{"compound": "La6AsP3Se2", "space_group": "C2/m", "method": "r2SCAN+rVV10", "La-5d N(EF) per eV per La atom": 0.49, "La-4f N(EF) per eV per La atom": 0.069, "As-4s N(EF) per eV per As atom": 0.001, "As-4p N(EF) per eV per As atom": 0.081, "P-3p N(EF) per eV per P atom": 0.061, "Se-4p N(EF) per eV per Se atom": 0.053}
{"compound": "SiTe3", "space_group": "Pnma", "method": "r2SCAN+rVV10", "Si-3p N(EF) per eV per Si atom": 0.005, "Te-5s N(EF) per eV per Te atom": 0.002, "Te-5p N(EF) per eV per Te atom": 0.083}
{"compound": "Pt2Ag2Au3", "space_group": "C2/m", "method": "DFT-r2SCAN", "Pt-5d N(EF) per eV per Pt atom": 0.65, "Ag-4d N(EF) per eV per Ag atom": 0.046, "Au-5d N(EF) per eV per Au atom": 0.094}
{"compound": "Y2RhAl3", "space_group": "R-3m", "method": "DFT-r2SCAN", "Y-4d N(EF) per eV per Y atom": 0.74, "Rh-4d N(EF) per eV per Rh atom": 0.50, "Al-3p N(EF) per eV per Al atom": 0.27}
{"compound": "Sr4Cu2Fe3O8Se2", "space_group": "I4/mmm", "method": "DFT-r2SCAN", "Sr-4d N(EF) per eV per Sr atom": 0.015, "Cu-3d N(EF) per eV per Cu atom": 0.42, "Fe-3d N(EF) per eV per Fe atom": 0.063, "O-2p N(EF) per eV per O atom": 0.023, "Se-4p N(EF) per eV per Se atom": 0.56}
{"compound": "Ti4SnC2Bi", "space_group": "P-6m2", "method": "DFT-r2SCAN", "Ti-3d N(EF) per eV per Ti atom": 0.92, "Sn-5s N(EF) per eV per Sn atom": 0.036, "Sn-5p N(EF) per eV per Sn atom": 0.27, "C-2p N(EF) per eV per C atom": 0.056, "Bi-6s N(EF) per eV per Bi atom": 0.038, "Bi-6p N(EF) per eV per Bi atom": 0.34}
{"compound": "LaRuGe2", "space_group": "Pnma", "method": "DFT-r2SCAN", "La-5d N(EF) per eV per La atom": 0.43, "La-4f N(EF) per eV per La atom": 0.086, "Ru-4d N(EF) per eV per Ru atom": 0.76, "Ge-4s N(EF) per eV per Ge atom": 0.027, "Ge-4p N(EF) per eV per Ge atom": 0.24}
{"compound": "Ti4Ni3Ru", "space_group": "P4/mmm", "method": "DFT-r2SCAN", "Ti-3d N(EF) per eV per Ti atom": 0.87, "Ni-3d N(EF) per eV per Ni atom": 0.54, "Ru-4d N(EF) per eV per Ru atom": 0.21}